Calculated properties

Formula & Space group & System & Theory & Remark & Result \\
\hline
β-LiPb & - & (110) facet, 7.6-Å-thick slab & GGA-PBEsol & doubtful & density of states within about 0.2 eV of the Fermi energy 0.365 states/eV per atom \\
Ti1 W1 & P2$_1$/m & (001) facet, 5.1-Å-thick slab & r²SCAN & - & density of states within about 0.2 eV of the Fermi energy 1.665 states/eV per atom \\
C54 titanium disilicide & - & - & r²SCAN & - & density of states within about 0.2 eV of the Fermi energy 0.338 states/eV per atom \\
ordered W$_{0.75}$Mo$_{0.25}$ & Cmmm & (010) facet, 4.5-Å-thick slab & GGA-PBE & - & density of states within about 0.2 eV of the Fermi energy 0.942 states/eV per atom \\
C1 Hf2 N1 & R$\bar{3}$m & (11$\bar{2}$0) facet, 6.4-Å-thick slab & GGA-PBE & - & density of states within about 0.2 eV of the Fermi energy 0.475 states/eV per atom \\
rhodium silicide & P2$_1$/c & (010) facet, 9.2-Å-thick slab & GGA-PBE & - & density of states within about 0.2 eV of the Fermi energy 0.312 states/eV per atom \\
Bi1 Li1 Pd2 & P4/mmm & (110) facet, 4.8-Å-thick slab & GGA-PBEsol & - & density of states within about 0.2 eV of the Fermi energy 0.364 states/eV per atom \\
Hf1 Se1 Te1 & P3m1 & - & PBE+D3(BJ) & - & density of states within about 0.2 eV of the Fermi energy 0.218 states/eV per atom; average v$_F$ 4.199 10⁵ m/s \\